Simulation summary

Si(110) with a full top-site H termination (one H per top Si atom) after adsorbing 4.8 HF per nm², 1.25 nm² cell; r2SCAN+rVV10 (remark: a rebuilt layer, which a real surface needn't reach; from a provisional projection); mean ICOHP of the intact back bonds to Si before the modification (surface Si bonded to 1 H of the added atoms) -5.53 eV; mean ICOHP of the intact back bonds to Si after the modification (surface Si bonded to 1 H of the added atoms) -5.61 eV